Task: estimate the LDA result for CaPbSn2O6 in Amm2 (remark: doubtful: it includes the strain energy of another functional's geometry).
Answer: ΔEf -2.0 eV atom⁻¹

Task: estimate the r2SCAN+rVV10 result for TaMo₁₁Ir₄ in P1 (far configuration) (remark: doubtful: it includes the strain energy of another functional's geometry).
Answer: E_int of the pair (< 0 for attraction) 0.019 eV